Computed values

1. Y$_{2}$IrPdC (P4/mmm): PBEsol elastic constant C33 483.1 GPa, elastic constant C44 33.07 GPa, Drude plasma energy (mean over directions) 4.768 eV, Drude plasma energy (in the basal plane) 3.689 eV, Drude plasma energy (along c) 6.401 eV, resistivity times mean free path, ρλ (mean over directions) 14.21 10⁻¹⁶ Ω m²
2. AgGaSiSe4 (I-4): PBEsol elastic constant C33 50.93 GPa, elastic constant C44 26.03 GPa, Poisson's ratio (Hill average) 0.290, longitudinal speed of sound in a polycrystal 3.446 km/s, transverse speed of sound in a polycrystal 1.875 km/s, elastic Debye temperature 214.2 K
3. Pb4CGe3 (P-4m2): HSE06 elastic constant C33 73.95 GPa, elastic constant C44 33.25 GPa, Poisson's ratio (Hill average) 0.280, longitudinal speed of sound in a polycrystal 3.289 km/s, transverse speed of sound in a polycrystal 1.819 km/s, elastic Debye temperature 198.4 K
4. Zr$_{5}$MoN$_{6}$ (P$\bar{3}$m1): PBEsol elastic constant C33 429.5 GPa, elastic constant C44 201.2 GPa, Poisson's ratio (Hill average) 0.282, longitudinal speed of sound in a polycrystal 7.834 km/s, transverse speed of sound in a polycrystal 4.320 km/s, elastic Debye temperature 636.0 K